thermal ALD of Ir on Ir(111) from Ir(cod)Cp, then O2, then NH3, doses: 10 Pa for 2 s then 100 Pa for 10 s then 100 Pa for 10 s, with 5 s purges, cod: 1,5-cyclooctadiene by a mean-field microkinetic model on optB88-vdW//rev-vdW-DF2 (worse than guessing on published processes) (remark: this model missed its lab check; the model has no sink for the precursor's carbon, so any that stays limits growth; no growth of Ir, with solid C favoured; that may be false, as this functional puts deposition too far uphill) → net Ir deposition per ALD cycle at 100 °C 0.00 atoms/nm², net Ir deposition per ALD cycle at 200 °C 0.016 atoms/nm²